compound & space group & case & functional & remark & bulk modulus K [GPa] & measured \\
\hline
NbTi$_3$O$_8$ & #65 & - & MACE-MPA-0 (machine-learned potential) & - & 187 & - \\
In$_2$GaAlSb$_4$ & #25 & - & SevenNet-l3i5 (machine-learned potential) & - & 36 & - \\
TaNb3C4 & Cmmm & - & PET-OMat-S (machine-learned potential) & - & 293 & - \\
Cs2NaYF6 & Fm-3m & on the lattice of Cs2NaBiF6 & PET-OMat-S (machine-learned potential) & - & 24 & - \\
body-centered cubic Ta & - & - & MACE-MPA-0 (machine-learned potential) & - & 203 & bulk modulus = 191 GPa (bcc) \\
ordered Mo$_{0.5}$W$_{0.5}$N & #156 & - & PET-OMAD-S (machine-learned potential) & - & 359 & - \\
YSc$_2$F$_9$ & #65 & - & PET-MAD-S 1.6 (machine-learned potential) & - & 89 & - \\
Mn2NiAu & P4/mmm & - & PET-OMat-S (machine-learned potential) & - & 150 & - \\
ordered HgS$_{0.75}$Se$_{0.25}$ & #156 & - & PBEsol & - & 57 & - \\
AuFeV$_2$O$_7$ & #5 & - & PET-OMat-S (machine-learned potential) & - & 75 & - \\
fcc Fe & - & - & PBEsol & not the ground state; doubtful & 301 & bulk modulus = 127 GPa (fcc, zero-pressure term of linear pressure fit, synchrotron X-ray diffraction) \\
BaCuInH$_6$ & #216 & - & PET-OMat-S (machine-learned potential) & - & 49 & - \\